Computed values

MACE-MPA-0 (machine-learned potential) predicts that Hf2Ru (space group P-3m1) has a lowest optical phonon at the zone centre (negative if imaginary) of 84.64 cm⁻¹.

LDA gives wurtzite ZnO (space group No. 186) ((10-10) biaxial strain, ε∥ = +2.4%, ε⊥ = 0) a lowest optical phonon at the zone centre (negative if imaginary) of 93.49 cm⁻¹.